DFT results

ErNi2B (Pnma, orthorhombic) by r2SCAN -> formation energy from the elements -0.4 eV per atom
Zr8TaSi7O32 (I-4) by PBE0 -> formation energy from the elements -3.2 eV per atom
KCu4Sb2 (R-3m) by PBEsol -> formation energy from the elements -0.1 eV per atom
CaGa2Sb2 (R-3m, rhombohedral) by r2SCAN -> formation energy from the elements -0.6 eV per atom
verbeekite (palladium diselenide) by HSEsol -> formation energy from the elements -0.4 eV per atom
Ba3Ti2O7 (I4/mmm, tetragonal) by r2SCAN -> formation energy from the elements -3.3 eV per atom
Mg3Hf2Ni2 (Cmmm, orthorhombic) by r2SCAN -> formation energy from the elements -0.3 eV per atom
Zr5N2 (C2/c, monoclinic) by r²SCAN+rVV10 -> formation energy from the elements -1.2 eV per atom
Tl2Cu2SnS4 (Ibam, orthorhombic) by HSEsol -> formation energy from the elements -0.4 eV per atom
AlGeP (P3m1) by r2SCAN -> formation energy from the elements -0.4 eV per atom
Zr3SiC2 (P63/mmc) by r2SCAN -> formation energy from the elements -0.9 eV per atom
Mg4GeN4 (P-1, triclinic) by HSE06 -> formation energy from the elements -0.7 eV per atom
Zn4Sn3MoP16O48 (P1, triclinic) by r2SCAN -> formation energy from the elements -2.1 eV per atom
Bi3SbTe6 (R-3m) by r²SCAN+D4 -> formation energy from the elements -0.2 eV per atom
NaSmO2 (R-3m, rhombohedral) by r2SCAN -> formation energy from the elements -2.9 eV per atom
LaGeI (P-3m1) by r²SCAN+rVV10 -> formation energy from the elements -1.3 eV per atom
Cu8Al7BO16 (R-3m) by B3LYP -> formation energy from the elements -2.2 eV per atom
CrNb3Se10 (Cm, monoclinic) by r²SCAN+rVV10 -> formation energy from the elements -0.8 eV per atom
HfTi2Sn (Cmcm, orthorhombic) by r2SCAN -> formation energy from the elements -0.3 eV per atom
CdZn15Ta8N24 (P1) by r²SCANh -> formation energy from the elements -0.7 eV per atom
hafnium diselenide (P-3m1, trigonal) by HSE06+D3 -> formation energy from the elements -1.5 eV per atom
ZrRh (Pnma, orthorhombic) by r2SCAN -> formation energy from the elements -0.9 eV per atom
1T-TiTe2 (P-3m1) by r2SCAN -> formation energy from the elements -0.8 eV per atom; vs measured: formation enthalpy -50.9 kcal/mol
HoAuIn (P-62m) by PBEsol -> formation energy from the elements -0.8 eV per atom